Calculations on a surface Ru atom (bonded to 9 Ru, and to C of the adsorbate; 1.2 Å below the adsorbate-free surface's top heavy atom) beside intact adsorbed CF3 on (2×2)-O/Ru(0001) (0.25 ML, hcp hollow) (coverage 0.99 per nm²) with r2SCAN+rVV10 yield a minimum Ru–Ru bond length of 2.59 Å, a d_max(Ru–Ru) of 2.71 Å and a Ru(surface)-C(adsorbate) bond distance of 2.12 Å.